When Ga4SnO8 in C2/m (at 600 K) is calculated with r2SCAN, the v_median of heat carriers along the axis of largest κ is 2.7 km/s and the median lifetime of heat-carrying phonons along the direction of highest thermal conductivity is 3.6 ps. We ran r2SCAN+U on Ni₅O₈ in C2/m (T/K = 600) and found that its median velocity of phonons carrying heat along the worst-conducting direction is 2.5 km/s and its median relaxation time of heat-carrying phonons along the lowest-κ direction is 15 ps. We ran r2SCAN+U on MnGeTeO₆ in P312 (T/K = 300) and found that its median velocity of phonons carrying heat along the worst-conducting direction is 1.9 km/s and its median relaxation time of heat-carrying phonons along the lowest-κ direction is 13 ps. When FeOCl (iron oxychloride) in Pmmn (T/K = 300) is calculated with r2SCAN+U+rVV10, the median velocity of phonons carrying heat along the worst-conducting direction is 1.8 km/s and the median relaxation time of heat-carrying phonons along the lowest-κ direction is 68 ps. When CuMgO₂ in I4₁/amd (T/K = 600) is calculated with r2SCAN, the median velocity of phonons carrying heat along the worst-conducting direction is 2.4 km/s and the median relaxation time of heat-carrying phonons along the lowest-κ direction is 7.0 ps. We ran r2SCAN on RbAsO2 in Pbcm (at 300 K) and found that its median velocity of phonons carrying heat along the worst-conducting direction is 1.2 km/s and its median relaxation time of heat-carrying phonons along the lowest-κ direction is 11 ps. When Sr₂BiMnS₅ in Cmc2₁ (T/K = 300) is calculated with r2SCAN, the median velocity of phonons carrying heat along the worst-conducting direction is 1.5 km/s and the median relaxation time of heat-carrying phonons along the lowest-κ direction is 7.7 ps. When norrishite (KLiMn₂Si₄O₁₂) (T/K = 300) is calculated with r2SCAN+U, the v_median of heat carriers along the axis of largest κ is 3.7 km/s and the median lifetime of heat-carrying phonons along the direction of highest thermal conductivity is 1.5 ps. We ran r2SCAN on BaGeOF4 in Pbcm (at 600 K) and found that its v_median of heat carriers along the axis of largest κ is 2.1 km/s and its median lifetime of heat-carrying phonons along the direction of highest thermal conductivity is 1.1 ps. We ran r2SCAN+rVV10 on CrSbS₄ in C2/m (T/K = 600) and found that its median velocity of phonons carrying heat along the worst-conducting direction is 1.6 km/s and its median relaxation time of heat-carrying phonons along the lowest-κ direction is 41 ps. When Li₄SrN₂ in I4₁/amd (T/K = 600) is calculated with r2SCAN, the v_median of heat carriers along the axis of largest κ is 3.1 km/s and the median lifetime of heat-carrying phonons along the direction of highest thermal conductivity is 1.2 ps. We ran r2SCAN on RbLiHfS₃ in Cmcm (T/K = 300) and found that its v_median of heat carriers along the axis of largest κ is 2.0 km/s and its median lifetime of heat-carrying phonons along the direction of highest thermal conductivity is 8.7 ps. When Ba₃Sc₂O₅Te in P4/mmm (T/K = 600) is calculated with r2SCAN, the v_median of heat carriers along the axis of largest κ is 2.0 km/s and the median lifetime of heat-carrying phonons along the direction of highest thermal conductivity is 2.9 ps. When BaSc₂S₄ in Pnma (T/K = 300) is calculated with r2SCAN, the v_median of heat carriers along the axis of largest κ is 1.8 km/s and the median lifetime of heat-carrying phonons along the direction of highest thermal conductivity is 6.1 ps. We ran r2SCAN on CaHfWO₆ in P-31c (T/K = 300) and found that its v_median of heat carriers along the axis of largest κ is 2.3 km/s and its median lifetime of heat-carrying phonons along the direction of highest thermal conductivity is 9.0 ps. When ScPSe2S2 in P-1 (at 300 K) is calculated with r2SCAN+rVV10, the v_median of heat carriers along the axis of largest κ is 2.1 km/s and the median lifetime of heat-carrying phonons along the direction of highest thermal conductivity is 13 ps.